DFT results

## FE Hf0.5Zr0.5O2(111) (Pca2_1) between (111)-oriented rhodium plates with no voltage across them, 6 cation planes thick, ordered alloy, fcc Rh strained to fit the film, abrupt single-domain model, polarization counted from cubic fluorite, with 1/2 O removed for each outermost cation at its top interface, polarized away from the top interface, at the interface that the polarization points away from
r2SCAN+rVV10 results
remark: not checked against measurements
areal number density of film Hf to electrode Rh contacts: 15.5 per nm²
shortest distance from a film hafnium atom to an electrode rhodium atom: 2.70 angstrom
average Hf–Rh contact length (Hf in the film, Rh in the electrode): 3.09 angstrom